Simulation summary

| crystal | space group | functional | computed band-gap energy [eV] |
|---|---|---|---|
| Sc₃BiO₄Se₂ | Amm2 | HSE06 | 1.8 |